DFT results

PaPtIn (space group F-43m)
functional: HSE06
computed direct band gap: 0.90 eV

rhombohedral AlPdMgLi (space group R-3m, #166)
functional: r2SCAN
ρ: 4.48 g/cm3
energy relative to competing phases: -4 meV atom⁻¹
cohesive energy of the solid: 3.31 eV/atom
total DOS at the Fermi energy: 0.30 per eV per atom

hexagonal Sn₄Ba (space group P6/mmm, #191)
functional: a learned potential, on a structure that the potential relaxed and DFT didn't
V_MLIP (MLIP-relaxed geometry, not DFT-relaxed): 29.94 Å³ per atom
formation energy from a machine-learning potential on its own relaxed structure without DFT relaxation: -0.382 eV/atom
MLIP energy above competing phases (MLIP-relaxed structure, no DFT relaxation): 43 meV atom⁻¹

CsBrF6 (space group R-3)
functional: HSE06
computed direct band gap: 5.26 eV

trigonal Au₃KS₂ (space group P-3m1, #164)
functional: r2SCANh
computed E_g: 2.58 eV

rhombohedral ScHgCsI₆ (space group R3, #146)
functional: r2SCAN+rVV10
conduction-band effective mass: 2.12 m0

orthorhombic Au₂Cs₂Cl₅ (space group Cmmm, #65)
functional: r2SCAN
current spin polarization (I_maj − I_min)/(I_maj + I_min): 0.0 %
minimum directional plasma frequency: 0.16 eV
largest r2SCAN plasma frequency ω_p over all directions: 3.52 eV
resistivity–MFP product: 112.1 10⁻¹⁶ Ω m²
resistivity times electron mean free path along the axis where the product is smallest: 38.9 10⁻¹⁶ Ω m²
root mean square Fermi velocity: 9.81 10⁵ m/s

tetragonal barium thiocyanate (space group I4cm, #108)
functional: r2SCAN
computed direct band gap: 3.34 eV